Computed values

| compound | space group | theory | formation energy [eV per atom] |
|---|---|---|---|
| Zr2O | P-31m | r2SCAN meta-GGA | -1.99 |